Simulation summary

At the M06-SX level, Ag₃NbS₃Se in R3m shows a computed direct band gap of 3.246 eV and a hole effective mass (harmonic mean over directions) of 0.681 m_e.
At the HSE06 level, Cd₃HgS₂Te₂ in Pmm2 shows a computed direct band gap of 1.062 eV.